DFT results

| Formula | Space group | System | Functional | Average distance between the defect Mg atom and 4 neighboring C atoms [Å] | Total magnetic moment (spin contribution) [μ_B] |
|---|---|---|---|---|---|
| 4H-SiC | P63mc | Mg on Si's site next to Ti on Si's site, 4H polytype, charge -1, C1 symmetry | r2SCAN meta-GGA | 2.089 | 1 |